Calculated properties

non-crystalline InGaZnO$_{4}$, Zn atom (bonded to 4 O at 1.92 to 2.04 Å), pristine structure from quench run 3; HSE06 on r2SCAN geometries (remark: such values missed their lab check; a learned potential made the glass); C_Q (e²qQ/h) of ⁶⁷Zn 18.0 MHz